First-principles data

| compound | symmetry | system | method | remark | VBM depth below vacuum [eV] |
|---|---|---|---|---|---|
| ordered Sb₂Se₁.₅Te₁.₅ | Pm | nanosheet, 1L | PBE+D3(BJ) | doubtful | 4.68 |
| ordered GaTe₀.₅Se₀.₅ | R3m | nanosheet, 3 layers thick | SCAN | doubtful | 4.51 |